Calculated properties

r2SCAN+rVV10 gives 1T-PtSe2 (No. 164) (-1% axial strain in the [11-20] direction) a near-Fermi-level density of states (DOS, window half-width ≈ 0.2 eV) of 0.141 states/eV per atom.

SOGGA11 gives ZnSnBi2 (I-42d) a near-Fermi-level density of states (DOS, window half-width ≈ 0.2 eV) of 0.088 states/eV per atom.

r2SCAN meta-GGA predicts that PdAu2 (No. 12) (uniaxially strained by -3.6% along [010], zero transverse strain) has a near-Fermi-level density of states (DOS, window half-width ≈ 0.2 eV) of 0.317 states/eV per atom and a tension-positive uniaxial stress of -7.812 GPa.

DFT (PBEsol) gives Hf2ZrCrN4 (No. 47) a near-Fermi-level density of states (DOS, window half-width ≈ 0.2 eV) of 0.379 states/eV per atom, a spin polarization P close to the Fermi level of 6.43 %, a G_VRH of 156.2 GPa, a polycrystalline Young's modulus (Hill) of 391.6 GPa, a maximum local spin moment of 2.279 Bohr magnetons and a VRH Poisson's ratio of 0.254.

DFT (PBEsol) predicts that HfTiN2 (No. 59) (at the lattice parameters of HfZrN2) has a near-Fermi-level density of states (DOS, window half-width ≈ 0.2 eV) of 0.399 states/eV per atom.

HSE06 hybrid DFT predicts that B2 PuSe has a near-Fermi-level density of states (DOS, window half-width ≈ 0.2 eV) of 0.424 states/eV per atom, a spin polarization P close to the Fermi level of 100 % and a maximum local spin moment of 5.472 Bohr magnetons.

DFT (PBEsol) gives Hf3Co2Cu2 (No. 139) (at 3 gigapascals) a near-Fermi-level density of states (DOS, window half-width ≈ 0.2 eV) of 0.833 states/eV per atom and a spin polarization P close to the Fermi level of -27.89 %.

HSE06 hybrid DFT predicts that TiMo2Si3Ge3 (No. 5) (+2.4% axial strain in the [010] direction) has a near-Fermi-level density of states (DOS, window half-width ≈ 0.2 eV) of 0.158 states/eV per atom.